Relaxed structures from a DFT study of IrF6 adsorbed on Si-terminated IrSi(011) (axes b < a < c) precovered with 19.1 Ir per nm²

They can include metastable forms and reference structures, such as a clean host or a free molecule. Learned potentials proposed many of the starting structures, and made any amorphous part.

A slab (F6Ir79Si48), relaxed in rev-vdW-DF2 with the first 48 atoms held:
133
Lattice="13.176 0 0 -5.5698 11.9409 0 0 0 27.5" pbc="T T F"
Si 6.923 2.416 6
Si -0.296 2.818 6
Si 2.237 5.401 6
Si 8.194 5.803 6
Si -2.449 8.386 6
Si 3.507 8.788 6
Si 6.04 11.371 6
Si -1.179 11.774 6
Ir 0.398 0.6 6.788
Ir 4.62 2.107 6.788
Ir 8.888 3.585 6.788
Ir -0.066 5.092 6.788
Ir 4.201 6.571 6.788
Ir 8.423 8.078 6.788
Ir -0.485 9.556 6.788
Ir 3.737 11.063 6.788
Ir 6.696 0.194 7.05
Ir 10.963 1.672 7.05
Ir 2.009 3.179 7.05
Ir 6.277 4.657 7.05
Ir -2.677 6.164 7.05
Ir 1.59 7.643 7.05
Ir 5.812 9.15 7.05
Ir -3.096 10.628 7.05
Si 2.703 0.961 7.837
Si 8.66 1.364 7.837
Si 11.193 3.947 7.837
Si 3.973 4.349 7.837
Si 6.506 6.932 7.837
Si -0.713 7.334 7.837
Si 1.82 9.917 7.837
Si 7.777 10.319 7.837
Si 12.434 0.724 8.916
Si 5.215 1.126 8.916
Si 7.747 3.709 8.916
Si 0.528 4.111 8.916
Si 3.061 6.694 8.916
Si 9.018 7.096 8.916
Si -1.625 9.68 8.916
Si 4.331 10.082 8.916
Ir 10.131 0.415 9.704
Ir 1.222 1.894 9.704
Ir 5.444 3.401 9.704
Ir 9.712 4.879 9.704
Ir 0.758 6.386 9.704
Ir 5.025 7.864 9.704
Ir -3.929 9.371 9.704
Ir 0.339 10.849 9.704
Ir 7.534 1.525 9.894
Ir 7.106 5.949 9.945
Ir -1.849 7.495 9.91
Ir -1.374 3 10.026
Ir 2.865 4.515 10.005
Ir 2.424 8.953 10.011
Ir 6.667 10.472 10.033
Ir -2.257 11.931 9.982
Si -1.239 5.335 10.728
Si 2.597 11.273 10.673
Si 3.522 2.283 10.756
Si 9.473 2.666 10.785
Si 4.867 5.628 10.789
Si 7.331 8.218 10.819
Si 0.097 8.622 10.809
Si -4.493 11.583 10.793
Si 0.085 1.986 11.802
Si 6.079 2.544 11.827
Si 8.586 5.023 11.754
Si 1.329 5.373 11.812
Si 3.903 7.95 11.805
Si -0.819 10.957 11.792
Si 5.111 11.308 11.805
Si -3.306 8.536 11.876
Ir 6.74 0.303 12.441
Ir 10.879 1.638 12.542
Ir 2.074 3.205 12.609
Ir -2.589 6.36 12.596
Ir 1.515 7.63 12.583
Ir -0.625 4.177 12.688
Ir 6.318 4.824 12.686
Ir 5.829 9.167 12.67
Ir 3.142 10.123 12.675
Ir 4.223 1.349 12.829
Ir 8.264 2.741 12.845
Ir 3.588 5.759 12.815
Ir -3.091 10.805 12.756
Ir 7.362 11.696 12.759
Ir 8.012 7.35 12.922
Ir -1.097 8.8 12.897
Si 8.867 0.485 13.597
Si 4.369 3.576 13.74
Si -0.446 6.523 13.664
Si 8.148 9.564 13.779
Si 2.048 0.989 13.85
Si 5.824 6.887 13.924
Si 10.626 3.574 14.008
Si 1.237 9.606 14.014
Ir 8.809 4.991 14.143
Ir -0.051 2.056 14.343
Ir -0.539 11.072 14.28
Ir 3.742 8.069 14.387
Ir 6.217 1.595 14.943
Ir 10.952 0.532 14.975
Ir 1.717 6.389 15.01
Ir 2.082 3.815 15.223
Ir -2.795 8.017 15.232
Ir 5.825 9.818 15.246
Ir -0.318 4.605 15.265
Ir 3.396 10.674 15.269
Ir 6.434 4.274 15.358
Ir 4.133 5.512 15.499
Ir -3.043 10.751 15.504
Ir 7.688 11.552 15.476
Ir 8.597 1.431 15.784
Ir 4.33 2.952 16.027
Ir 8.16 6.523 15.982
Ir -0.544 7.134 15.966
Ir 1.993 1.415 16.104
Ir 10.975 2.849 16.134
Ir 10.559 5.48 16.088
Ir 5.844 7.445 16.146
Ir 1.556 8.762 16.09
Ir 8.203 9.091 16.061
Ir 4.328 0.406 16.333
Ir -0.918 9.624 16.417
Ir 1.101 11.34 16.404
Ir 8.601 3.983 16.586
F 4.032 11.031 17.249
F 7.976 2.608 18.005
F 10.829 1.819 18.225
Ir 9.115 0.807 18.411
F 1.784 11.724 18.397
F 4.452 11.466 19.464
F 8.86 1.797 20

A slab (F6Ir79Si48, net moment 1.1 μB), relaxed in rev-vdW-DF2 with the first 48 atoms held:
133
Lattice="13.176 0 0 -5.5698 11.9409 0 0 0 27.5" pbc="T T F"
Si 6.923 2.416 6
Si -0.296 2.818 6
Si 2.237 5.401 6
Si 8.194 5.803 6
Si -2.449 8.386 6
Si 3.507 8.788 6
Si 6.04 11.371 6
Si -1.179 11.774 6
Ir 0.398 0.6 6.788
Ir 4.62 2.107 6.788
Ir 8.888 3.585 6.788
Ir -0.066 5.092 6.788
Ir 4.201 6.571 6.788
Ir 8.423 8.078 6.788
Ir -0.485 9.556 6.788
Ir 3.737 11.063 6.788
Ir 6.696 0.194 7.05
Ir 10.963 1.672 7.05
Ir 2.009 3.179 7.05
Ir 6.277 4.657 7.05
Ir -2.677 6.164 7.05
Ir 1.59 7.643 7.05
Ir 5.812 9.15 7.05
Ir -3.096 10.628 7.05
Si 2.703 0.961 7.837
Si 8.66 1.364 7.837
Si 11.193 3.947 7.837
Si 3.973 4.349 7.837
Si 6.506 6.932 7.837
Si -0.713 7.334 7.837
Si 1.82 9.917 7.837
Si 7.777 10.319 7.837
Si 12.434 0.724 8.916
Si 5.215 1.126 8.916
Si 7.747 3.709 8.916
Si 0.528 4.111 8.916
Si 3.061 6.694 8.916
Si 9.018 7.096 8.916
Si -1.625 9.68 8.916
Si 4.331 10.082 8.916
Ir 10.131 0.415 9.704
Ir 1.222 1.894 9.704
Ir 5.444 3.401 9.704
Ir 9.712 4.879 9.704
Ir 0.758 6.386 9.704
Ir 5.025 7.864 9.704
Ir -3.929 9.371 9.704
Ir 0.339 10.849 9.704
Ir 7.521 1.528 9.917
Ir -1.838 7.495 9.917
Ir -2.272 11.933 9.942
Ir -1.362 2.995 10.019
Ir 2.858 4.486 10.042
Ir 7.106 5.946 9.981
Ir 2.437 8.974 10.022
Ir 6.668 10.482 9.987
Si -1.2 5.304 10.709
Si 7.326 8.239 10.738
Si 0.128 8.639 10.743
Si 2.563 11.31 10.719
Si 9.488 2.65 10.781
Si 4.875 5.598 10.809
Si -4.522 11.62 10.774
Si 3.507 2.246 10.902
Si -0.792 11.079 11.734
Si 0.171 1.997 11.834
Si 8.552 4.987 11.781
Si 1.325 5.327 11.825
Si 3.881 7.954 11.805
Si -3.319 8.493 11.819
Si 5.145 11.338 11.796
Si 6.033 2.574 11.879
Ir 10.915 1.654 12.546
Ir -2.635 6.268 12.478
Ir 1.501 7.597 12.537
Ir 6.772 0.403 12.623
Ir 5.869 9.156 12.56
Ir -3.076 10.794 12.618
Ir -0.647 4.136 12.706
Ir -1.116 8.733 12.729
Ir 3.186 10.147 12.665
Ir 2.068 3.274 12.782
Ir 6.304 4.826 12.826
Ir 3.603 5.774 12.813
Ir 8.012 7.325 12.83
Ir 7.38 11.717 12.79
Ir 8.287 2.809 12.856
Ir 4.213 1.403 13.056
Si 8.964 0.539 13.613
Si -0.528 6.518 13.633
Si 8.15 9.549 13.7
Si 4.329 3.649 13.826
Si 5.773 6.996 13.783
Si 10.531 3.599 13.94
Si 1.225 9.596 13.899
Ir -0.64 10.924 14.108
Si 2.205 0.721 14.262
Ir 8.762 5.095 14.257
Ir 0.097 2.018 14.379
Ir 3.66 8.058 14.409
Ir 11.078 0.435 14.984
Ir 1.533 6.485 15.024
Ir -3.168 7.537 14.997
Ir 6.537 2.089 15.11
Ir 5.822 9.783 15.171
Ir -0.42 4.663 15.266
Ir -2.975 10.164 15.278
Ir 3.438 10.605 15.261
Ir 1.96 3.848 15.455
Ir -5.301 11.432 15.485
Ir 6.308 4.809 15.565
Ir 3.826 5.592 15.568
Ir 4.202 0.625 15.901
Ir 8.776 1.189 15.896
Ir -0.787 7.328 15.87
Ir 10.934 2.795 16.029
Ir 5.774 7.384 16.046
Ir 1.429 8.868 16.029
Ir 8.063 8.886 15.977
Ir 1.115 11.524 15.986
Ir 4.416 3.17 16.085
Ir 10.53 5.349 16.292
Ir 1.743 1.508 16.424
Ir 8.473 3.678 16.414
Ir 8.135 6.35 16.374
Ir -0.819 9.938 16.581
F 4.657 0.896 18.128
F 1.964 0.683 18.323
F -1.86 10.154 18.354
Ir -2.065 11.887 19.423
F 3.34 1.539 20.421
F -0.562 11.285 20.388
F -3.256 10.973 20.566

A slab (F6Ir79Si48), relaxed in rev-vdW-DF2 with the first 48 atoms held:
133
Lattice="13.176 0 0 -5.5698 11.9409 0 0 0 27.5" pbc="T T F"
Si 6.923 2.416 6
Si -0.296 2.818 6
Si 2.237 5.401 6
Si 8.194 5.803 6
Si -2.449 8.386 6
Si 3.507 8.788 6
Si 6.04 11.371 6
Si -1.179 11.774 6
Ir 0.398 0.6 6.788
Ir 4.62 2.107 6.788
Ir 8.888 3.585 6.788
Ir -0.066 5.092 6.788
Ir 4.201 6.571 6.788
Ir 8.423 8.078 6.788
Ir -0.485 9.556 6.788
Ir 3.737 11.063 6.788
Ir 6.696 0.194 7.05
Ir 10.963 1.672 7.05
Ir 2.009 3.179 7.05
Ir 6.277 4.657 7.05
Ir -2.677 6.164 7.05
Ir 1.59 7.643 7.05
Ir 5.812 9.15 7.05
Ir -3.096 10.628 7.05
Si 2.703 0.961 7.837
Si 8.66 1.364 7.837
Si 11.193 3.947 7.837
Si 3.973 4.349 7.837
Si 6.506 6.932 7.837
Si -0.713 7.334 7.837
Si 1.82 9.917 7.837
Si 7.777 10.319 7.837
Si 12.434 0.724 8.916
Si 5.215 1.126 8.916
Si 7.747 3.709 8.916
Si 0.528 4.111 8.916
Si 3.061 6.694 8.916
Si 9.018 7.096 8.916
Si -1.625 9.68 8.916
Si 4.331 10.082 8.916
Ir 10.131 0.415 9.704
Ir 1.222 1.894 9.704
Ir 5.444 3.401 9.704
Ir 9.712 4.879 9.704
Ir 0.758 6.386 9.704
Ir 5.025 7.864 9.704
Ir -3.929 9.371 9.704
Ir 0.339 10.849 9.704
Ir 7.522 1.526 9.915
Ir -1.839 7.497 9.919
Ir -2.266 11.932 9.927
Ir -1.374 2.985 10.037
Ir 2.863 4.494 10.043
Ir 7.114 5.952 9.982
Ir 2.433 8.975 10.016
Ir 6.666 10.483 9.982
Si -1.216 5.306 10.702
Si 7.329 8.244 10.75
Si 0.12 8.645 10.747
Si 2.557 11.315 10.735
Si 3.53 2.244 10.847
Si 9.477 2.641 10.83
Si 4.889 5.596 10.808
Si -4.52 11.611 10.76
Si -0.756 11.075 11.743
Si 0.125 1.981 11.827
Si 8.564 4.989 11.796
Si 1.313 5.314 11.813
Si 3.869 7.94 11.796
Si -3.313 8.503 11.813
Si 5.124 11.344 11.8
Si 6.078 2.59 11.885
Ir -2.643 6.274 12.496
Ir 1.495 7.59 12.505
Ir 5.833 9.138 12.511
Ir 10.899 1.629 12.626
Ir -3.041 10.824 12.579
Ir 6.81 0.414 12.655
Ir 2.061 3.214 12.727
Ir -0.665 4.143 12.703
Ir -1.115 8.744 12.746
Ir 3.179 10.133 12.666
Ir 6.315 4.864 12.829
Ir 3.568 5.729 12.782
Ir 7.375 11.684 12.783
Ir 8.294 2.84 12.928
Ir 8.023 7.362 12.857
Ir 4.236 1.391 12.966
Si -0.509 6.51 13.601
Si 8.956 0.546 13.727
Si 4.383 3.625 13.783
Si 5.827 7.006 13.815
Si 8.21 9.536 13.799
Si 1.234 9.57 13.914
Si 2.099 0.902 13.977
Si 10.509 3.654 13.969
Ir -0.608 10.943 14.145
Ir 8.74 5.171 14.32
Ir 0.013 2.042 14.365
Ir 3.73 8.026 14.361
Ir 1.605 6.446 14.97
Ir 11.202 0.336 15.051
Ir -3.342 7.539 15.069
Ir 6.178 9.73 15.147
Ir -2.908 10.062 15.129
Ir -0.293 4.615 15.242
Ir 3.656 10.525 15.208
Ir 6.748 2.048 15.304
Ir 2.099 3.834 15.369
Ir -5.05 11.507 15.446
Ir 3.952 5.604 15.52
Ir 6.428 4.832 15.621
Ir -0.771 7.294 15.792
Ir 4.492 0.627 15.959
Ir 11.047 2.77 16.003
Ir 4.537 3.163 16.047
Ir 1.507 8.774 16.014
Ir 1.248 11.382 15.981
Ir 8.953 1.069 16.053
Ir 5.908 7.384 16.056
Ir 2.157 1.458 16.221
Ir 10.644 5.342 16.167
Ir 8.585 3.601 16.416
Ir 8.292 8.96 16.539
Ir -0.758 9.873 16.566
Ir 8.234 6.239 16.651
F -2.104 9.463 18.028
F 7.476 9.825 18.218
F 8.774 6.829 18.566
Ir -4.007 8.851 19.005
F -3.685 10.598 19.658
F -2.633 8.014 19.971
F 7.837 8.425 20.264

A slab (F6Ir79Si48, net moment 1 μB), relaxed in rev-vdW-DF2 with the first 48 atoms held:
133
Lattice="13.176 0 0 -5.5698 11.9409 0 0 0 27.5" pbc="T T F"
Si 6.923 2.416 6
Si -0.296 2.818 6
Si 2.237 5.401 6
Si 8.194 5.803 6
Si -2.449 8.386 6
Si 3.507 8.788 6
Si 6.04 11.371 6
Si -1.179 11.774 6
Ir 0.398 0.6 6.788
Ir 4.62 2.107 6.788
Ir 8.888 3.585 6.788
Ir -0.066 5.092 6.788
Ir 4.201 6.571 6.788
Ir 8.423 8.078 6.788
Ir -0.485 9.556 6.788
Ir 3.737 11.063 6.788
Ir 6.696 0.194 7.05
Ir 10.963 1.672 7.05
Ir 2.009 3.179 7.05
Ir 6.277 4.657 7.05
Ir -2.677 6.164 7.05
Ir 1.59 7.643 7.05
Ir 5.812 9.15 7.05
Ir -3.096 10.628 7.05
Si 2.703 0.961 7.837
Si 8.66 1.364 7.837
Si 11.193 3.947 7.837
Si 3.973 4.349 7.837
Si 6.506 6.932 7.837
Si -0.713 7.334 7.837
Si 1.82 9.917 7.837
Si 7.777 10.319 7.837
Si 12.434 0.724 8.916
Si 5.215 1.126 8.916
Si 7.747 3.709 8.916
Si 0.528 4.111 8.916
Si 3.061 6.694 8.916
Si 9.018 7.096 8.916
Si -1.625 9.68 8.916
Si 4.331 10.082 8.916
Ir 10.131 0.415 9.704
Ir 1.222 1.894 9.704
Ir 5.444 3.401 9.704
Ir 9.712 4.879 9.704
Ir 0.758 6.386 9.704
Ir 5.025 7.864 9.704
Ir -3.929 9.371 9.704
Ir 0.339 10.849 9.704
Ir 7.537 1.525 9.915
Ir 7.094 5.96 9.944
Ir -1.85 7.499 9.913
Ir -1.367 3.004 10.027
Ir 2.868 4.514 9.962
Ir 2.442 8.964 10.024
Ir 6.661 10.461 10.039
Ir -2.271 11.908 9.978
Si 3.524 2.268 10.704
Si 9.501 2.668 10.749
Si -1.238 5.342 10.722
Si 2.608 11.272 10.704
Si 4.823 5.65 10.801
Si 0.118 8.616 10.786
Si -4.503 11.569 10.814
Si 7.301 8.224 10.869
Si 8.58 5.093 11.731
Si 0.069 1.979 11.809
Si 6.054 2.505 11.81
Si 1.356 5.375 11.797
Si -0.825 10.943 11.777
Si 5.128 11.309 11.827
Si 3.973 7.965 11.854
Si -3.338 8.537 11.879
Ir 6.737 0.283 12.466
Ir 2.082 3.184 12.496
Ir 10.872 1.637 12.555
Ir 6.282 4.809 12.601
Ir -2.592 6.374 12.615
Ir 1.555 7.618 12.556
Ir 8.245 2.765 12.734
Ir -0.596 4.18 12.658
Ir 3.154 10.112 12.707
Ir 4.196 1.322 12.784
Ir 5.862 9.25 12.774
Ir -3.074 10.782 12.829
Ir 7.414 11.751 12.831
Ir 3.594 5.757 12.927
Ir -1.081 8.775 12.862
Ir 7.979 7.337 12.987
Si 8.835 0.561 13.642
Si 4.331 3.549 13.642
Si -0.41 6.518 13.631
Si 1.962 1.034 13.767
Si 8.142 9.579 13.785
Si 10.656 3.626 13.933
Si 1.156 9.575 13.94
Ir 8.784 4.94 14.102
Si 5.957 6.7 14.215
Ir -0.615 11.067 14.254
Ir -0.143 2.116 14.434
Ir 3.892 8.047 14.437
Ir 10.897 0.567 15.046
Ir 6.232 1.564 14.951
Ir 1.723 6.414 15.014
Ir 2.045 3.841 15.108
Ir 6.427 4.2 15.226
Ir -2.816 8.079 15.164
Ir -0.353 4.663 15.264
Ir 3.377 10.668 15.265
Ir 5.781 9.926 15.42
Ir 4.149 5.553 15.59
Ir -3.072 10.808 15.57
Ir 7.647 11.616 15.583
Ir 8.041 6.622 15.829
Ir 8.578 1.397 15.885
Ir 4.292 2.924 15.886
Ir -0.565 7.178 15.924
Ir 1.989 1.461 16.026
Ir 10.486 5.586 16.022
Ir 1.571 8.794 16.037
Ir 10.767 2.941 16.082
Ir 8.2 9.152 16.055
Ir 1.148 11.341 16.296
Ir 4.34 0.406 16.356
Ir 5.679 7.612 16.376
Ir -0.911 9.662 16.417
Ir 8.525 4.043 16.618
F 4.273 5.193 17.747
F 7.2 4.048 18.201
F 6.396 7.022 18.266
Ir 5.783 5.264 19.097
F 5.149 3.64 19.821
F 4.547 6.327 20.048
F 7.13 5.471 20.399

A slab (F6Ir79Si48), relaxed in rev-vdW-DF2 with the first 48 atoms held:
133
Lattice="13.176 0 0 -5.5698 11.9409 0 0 0 27.5" pbc="T T F"
Si 6.923 2.416 6
Si -0.296 2.818 6
Si 2.237 5.401 6
Si 8.194 5.803 6
Si -2.449 8.386 6
Si 3.507 8.788 6
Si 6.04 11.371 6
Si -1.179 11.774 6
Ir 0.398 0.6 6.788
Ir 4.62 2.107 6.788
Ir 8.888 3.585 6.788
Ir -0.066 5.092 6.788
Ir 4.201 6.571 6.788
Ir 8.423 8.078 6.788
Ir -0.485 9.556 6.788
Ir 3.737 11.063 6.788
Ir 6.696 0.194 7.05
Ir 10.963 1.672 7.05
Ir 2.009 3.179 7.05
Ir 6.277 4.657 7.05
Ir -2.677 6.164 7.05
Ir 1.59 7.643 7.05
Ir 5.812 9.15 7.05
Ir -3.096 10.628 7.05
Si 2.703 0.961 7.837
Si 8.66 1.364 7.837
Si 11.193 3.947 7.837
Si 3.973 4.349 7.837
Si 6.506 6.932 7.837
Si -0.713 7.334 7.837
Si 1.82 9.917 7.837
Si 7.777 10.319 7.837
Si 12.434 0.724 8.916
Si 5.215 1.126 8.916
Si 7.747 3.709 8.916
Si 0.528 4.111 8.916
Si 3.061 6.694 8.916
Si 9.018 7.096 8.916
Si -1.625 9.68 8.916
Si 4.331 10.082 8.916
Ir 10.131 0.415 9.704
Ir 1.222 1.894 9.704
Ir 5.444 3.401 9.704
Ir 9.712 4.879 9.704
Ir 0.758 6.386 9.704
Ir 5.025 7.864 9.704
Ir -3.929 9.371 9.704
Ir 0.339 10.849 9.704
Ir 7.538 1.526 9.916
Ir 7.102 5.955 9.93
Ir -1.847 7.504 9.941
Ir -1.371 2.998 10.028
Ir 2.861 4.512 9.983
Ir 2.442 8.963 10.01
Ir 6.661 10.451 10.024
Ir -2.271 11.916 9.977
Si 3.53 2.264 10.725
Si -1.243 5.333 10.732
Si 2.609 11.274 10.699
Si 9.493 2.672 10.768
Si 4.852 5.646 10.755
Si 0.131 8.628 10.76
Si -4.519 11.574 10.807
Si 7.302 8.2 10.896
Si 0.07 1.977 11.806
Si 6.069 2.51 11.815
Si 8.585 5.117 11.762
Si 1.314 5.353 11.796
Si 3.951 7.947 11.818
Si -0.815 10.951 11.775
Si 5.133 11.31 11.822
Si -3.363 8.511 11.876
Ir 6.754 0.289 12.474
Ir 2.076 3.161 12.532
Ir 1.518 7.616 12.533
Ir 10.862 1.644 12.58
Ir 6.286 4.815 12.587
Ir -0.602 4.152 12.665
Ir -2.598 6.346 12.655
Ir 5.869 9.227 12.738
Ir 3.159 10.093 12.685
Ir 4.218 1.318 12.81
Ir 8.254 2.784 12.767
Ir 3.548 5.716 12.75
Ir -1.119 8.771 12.802
Ir -3.087 10.793 12.786
Ir 7.397 11.771 12.846
Ir 7.999 7.329 13.054
Si 8.877 0.54 13.613
Si 1.957 1.023 13.74
Si 4.332 3.561 13.653
Si -0.428 6.524 13.669
Si 8.121 9.613 13.729
Si 10.644 3.659 13.973
Si 1.175 9.541 13.951
Ir 8.761 4.954 14.168
Si 5.983 6.647 14.268
Ir 3.876 7.935 14.337
Ir -0.6 11.029 14.257
Ir -0.179 2.055 14.477
Ir 6.192 1.506 14.971
Ir 1.724 6.363 14.963
Ir 10.956 0.428 15.06
Ir 1.939 3.772 15.14
Ir -2.534 8.102 15.095
Ir 6.388 4.083 15.207
Ir 3.419 10.597 15.229
Ir -0.494 4.632 15.298
Ir 5.792 9.749 15.42
Ir 4.074 5.416 15.466
Ir -3.021 10.702 15.542
Ir 7.693 11.409 15.597
Ir 8.606 1.276 15.855
Ir 4.198 2.866 15.905
Ir 8.326 8.917 15.893
Ir 1.967 1.357 16.001
Ir -0.459 7.109 16.014
Ir 1.623 8.731 16.037
Ir 10.803 2.821 16.07
Ir 7.77 6.387 16.05
Ir 10.388 5.66 16.156
Ir 1.202 11.295 16.261
Ir 4.343 0.334 16.398
Ir 5.435 7.474 16.424
Ir -0.836 9.63 16.444
Ir 8.553 3.824 16.57
F 9.841 6.56 17.943
F 7.4 4.073 18.203
F 6.197 7.226 18.263
Ir 7.919 6.061 18.802
F 8.326 7.739 19.576
F 9.215 5.03 19.716
F 6.559 5.59 20.014
